Computed values

crystal & symmetry & system & theory & remark & result \\
\hline
Al$_{2}$Au & Fm-3m & dissolved Os, chemical-potential range limited by precipitation of the pure elements or by vacancies forming spontaneously, without other compounds as competing phases & optB86b-vdW on r²SCAN geometries & the same calculation in r2SCAN missed its lab check & equilibrium activation energy Q for diffusion via Al vacancies in the Au-rich limit, measured from its lowest-energy site 3.55 eV; Al-rich equilibrium activation enthalpy of diffusion via V_Al, with its most stable site as the zero of energy 6.19 eV \\
AlOs & Pm-3m & dissolved Hf, chemical-potential range limited by precipitation of the pure elements or by vacancies forming spontaneously, without other compounds as competing phases & DFT (r2SCAN) & this method missed its lab check & equilibrium activation energy Q for diffusion via Al vacancies in the Os-rich limit, measured from its lowest-energy site 6.53 eV; Al-rich equilibrium activation enthalpy of diffusion via V_Al, with its most stable site as the zero of energy 7.78 eV \\
Al$_{2}$Pt & Fm-3m & dissolved Ga, chemical-potential range limited by precipitation of the pure elements or by vacancies forming spontaneously, without other compounds as competing phases & PBEsol on r²SCAN geometries & the same calculation in r2SCAN missed its lab check & equilibrium activation energy Q for diffusion via Al vacancies in the Pt-rich limit, measured from its lowest-energy site 2.10 eV; Al-rich equilibrium activation enthalpy of diffusion via V_Al, with its most stable site as the zero of energy 4.28 eV \\
Ni2Al3 & P-3m1 & dissolved Nb, rich limits set by the pure elements or spontaneous vacancies, ignoring other compounds & PBEsol on r²SCAN geometries & the same calculation in r2SCAN missed its lab check; this route is in doubt & equilibrium activation energy Q for diffusion via Al vacancies in the Ni-rich limit, measured from its lowest-energy site 2.51 eV; Al-rich equilibrium activation enthalpy of diffusion via V_Al, with its most stable site as the zero of energy 3.55 eV \\